{"formula": "SnSi₄C", "sg": "Cm", "case": "under biaxial strain of -0.75% in the (010) plane", "xc": "DFT-PBE", "maximum first-shell bond length around silicon [Å]": 2.585, "out-of-plane strain normal to (010) [%]": 0.454}
{"formula": "W₃Ge₂Si₄", "sg": "Fmm2", "case": "under biaxial strain of +1.6% in the (010) plane", "xc": "DFT-r2SCAN", "maximum first-shell bond length around silicon [Å]": 2.760, "out-of-plane strain normal to (010) [%]": -0.530}